Calculated properties

compound & space group & case & method & remark & result & lab value \\
\hline
PbSnSe$_2$ & R-3m, no. 166 & neutral Se vacancy, 28-atom host supercell & PBE & - & calculated widest gap in the density of states around E$_F$ 0.223 eV & - \\
MnNi2In & Fm-3m & neutral Ni-on-Mn antisite, 32-atom cell & PBE & - & density of states within about 0.4 eV of the Fermi energy 0.727 states/eV per atom; spin polarisation near the Fermi level -29.56 %; net spin magnetization integrated over the cell 30.91 Bohr magnetons; maximum atom-resolved spin moment 3.609 Bohr magnetons & - \\
Re$_3$MoO$_{12}$ & P4/mmm, no. 123 & N replacing O (site 4 of 4), 1 of 24 replaced & WC & doubtful & density of states within about 0.4 eV of the Fermi energy 0.198 states/eV per atom & - \\
ordered InSe$_{0.25}$S$_{0.75}$ & R3m, no. 160 & - & PBE+D3(BJ) & doubtful & ε$_s$ 10.4 & - \\
cubic perovskite potassium nickel trifluoride & Pm-3m, no. 221 & - & mBJ & - & maximum atom-resolved spin moment 1.852 Bohr magnetons & ordered moment 2.2 μB (cubic, for Ni, 4.2 K) \\
NbMo$_3$S$_8$ & Pmm2, no. 25 & neutral S vacancy (site 3 of 4), 24-atom host supercell & PBE+D3(BJ) & - & mean outward NN displacement Δr around the defect -0.049 Å; maximum host-atom displacement Δr$_{max}$ 0.069 Å & - \\
ScInGa$_2$O$_6$ & P-3m1, no. 164 & P replacing O (next to 1 Ga and 3 Sc), 1 of 18 replaced & PBEsol & - & net spin magnetization integrated over the cell 1.001 Bohr magnetons; maximum atom-resolved spin moment 0.308 Bohr magnetons & - \\
Al2CS & R3m & As substituting for C, under -2% of biaxial strain in the (0001) plane (on the ordered crystal's own axes), 1 in 7 & PET-OMat-S (machine-learned potential) & - & energy of substitution 0.33 eV & - \\